According to PBE, the tantalum niobium nitride Ta$_3$Nb$_4$N$_7$ [I4/mmm, No. 139] (-1% equibiaxial strain in (001)) has an average DOS within approximately ±0.4 eV of the Fermi level of 0.455 states/eV per atom, an elastic strain energy of 4.613 meV/atom and a mean in-plane stress σ$_∥$ (positive = tensile) of -6.855 GPa.

At the PBE level, the aluminum hafnium niobium carbide Al$_4$HfNbC$_5$ [R3m, No. 160] (cell parameters taken from Al$_4$HfZrC$_5$) shows an average DOS within approximately ±0.4 eV of the Fermi level of 0.204 states/eV per atom.

According to LDA, In2PI [P3m1] (at 3 GPa) has an average DOS within approximately ±0.4 eV of the Fermi level of 0.237 states/eV per atom.

According to PBEsol, Hf$_5$CuSn$_3$ intermetallic [P6$_3$/mcm, No. 193] (-1% equibiaxial strain in (0001)) has an average DOS within approximately ±0.4 eV of the Fermi level of 0.700 states/eV per atom, an elastic strain energy of 3.694 meV/atom and a mean in-plane stress σ$_∥$ (positive = tensile) of -3.102 GPa.

According to LDA, AuCuSn$_2$ intermetallic [R$\bar{3}$, No. 148] (+2% (0001) biaxial strain, out-of-plane dimension fixed) has an average DOS within approximately ±0.4 eV of the Fermi level of 0.338 states/eV per atom, an elastic strain energy of 9.599 meV/atom and a mean in-plane stress σ$_∥$ (positive = tensile) of 3.879 GPa.

According to PBEsol, ordered Zr$_{0.5}$Ti$_{0.5}$Si$_2$ [C2/m, No. 12] (-0.8% equibiaxial strain in (100)) has an average DOS within approximately ±0.4 eV of the Fermi level of 0.264 states/eV per atom, an elastic strain energy of 2.055 meV/atom and a mean in-plane stress σ$_∥$ (positive = tensile) of -2.675 GPa.

At the PBE level, W3MoGeSi7 [I4mm] (+1.5% biaxial strain in the (110) plane) shows an average DOS within approximately ±0.4 eV of the Fermi level of 0.175 states/eV per atom, an elastic strain energy of 8.740 meV/atom and a mean in-plane stress σ$_∥$ (positive = tensile) of 6.830 GPa.

According to PBE, the manganese cadmium oxide Mn$_4$CdO$_8$ [C2/m, No. 12] (remark: doubtful) has an average DOS within approximately ±0.4 eV of the Fermi level of 0.375 states/eV per atom and a DOS spin polarization near E$_F$ of 46.92 %.

According to r2SCAN, ordered MgCu$_2$S$_{1.5}$Se$_{1.5}$ [P3m1, No. 156] has an average DOS within approximately ±0.4 eV of the Fermi level of 0.664 states/eV per atom.

According to LDA, ordered Ta$_{0.5}$Nb$_{0.5}$SiC$_2$ [P3m1, No. 156] (10% unlike-species pairs, P3m1 ordering) has an average DOS within approximately ±0.4 eV of the Fermi level of 0.291 states/eV per atom.

At the rev-vdW-DF2 level, PbGe5C2 [P3m1] (at 1.5 GPa) shows an average DOS within approximately ±0.4 eV of the Fermi level of 0.200 states/eV per atom.

According to LDA, the manganese iron germanide MnFeGe$_2$ [P6/mmm, No. 191] has an average DOS within approximately ±0.4 eV of the Fermi level of 0.937 states/eV per atom, a DOS spin polarization near E$_F$ of -12.33 % and a largest single-site spin moment (m$_{max}$) of 1.358 μB.